First-principles data

PBEsol predicts that the N_S-Ta_W complex in 2H-WS2 (#194) (2H phase, experimental lattice parameters, 0 charge state, Cs symmetry) has a mean distance from N to 2 W neighbours (for the defect's N) of 1.991 Å.